We ran DFT (r2SCAN) on rhombohedral AuIr2Si4 (#166) and found that its average Bader volume per Ir atom is 22.5 Å3, its average Bader volume per Au atom is 21.9 Å3 and its average Bader volume per Si atom is 11.4 Å3.